DFT results

r2SCAN+rVV10 gives In_4 on clean β-Si3N4(0001) (most stable flat-lying geometry) (remark: the surface is metastable, as it has a lower form) a r_min(In-In) within the cluster of 2.89 Å, a shortest interatomic distance to N in the surface of 2.33 Å, a net Bader charge of the cluster of 2.19 e, a sum of the Hirshfeld spin moments of the cluster atoms of 0.0 Bohr magnetons and a cluster adhesion energy referenced to the unrelaxed gas-phase cluster in its supported shape (positive means bound) of 9.49 eV.
r2SCAN+rVV10 gives In2 cluster on Ag(111) (most stable flat-lying geometry) a r_min(In-In) within the cluster of 3.04 Å, a shortest interatomic distance to Ag in the surface of 2.81 Å, a net Bader charge of the cluster of 0.56 e, a sum of the Hirshfeld spin moments of the cluster atoms of 0.0 Bohr magnetons and a cluster adhesion energy referenced to the unrelaxed gas-phase cluster in its supported shape (positive means bound) of 3.64 eV.
r2SCAN+rVV10 gives a 4-atom In cluster adsorbed on Si(111) whose top Si atoms each carry one CH3 (most stable isomer not lying flat on the surface) a r_min(In-In) within the cluster of 2.87 Å, a shortest interatomic distance to H in the surface of 3.20 Å, a net Bader charge of the cluster of 0.05 e, a sum of the Hirshfeld spin moments of the cluster atoms of 1.9 Bohr magnetons and a cluster adhesion energy referenced to the unrelaxed gas-phase cluster in its supported shape (positive means bound) of 0.32 eV.
r2SCAN+rVV10 predicts that a 1T-SnS2-monolayer-supported In5 cluster (most stable isomer not lying flat on the surface) has a r_min(In-In) within the cluster of 3.14 Å, a shortest interatomic distance to S in the surface of 2.69 Å, a net Bader charge of the cluster of 2.71 e, a sum of the Hirshfeld spin moments of the cluster atoms of 0.0 Bohr magnetons and a cluster adhesion energy referenced to the unrelaxed gas-phase cluster in its supported shape (positive means bound) of 5.61 eV.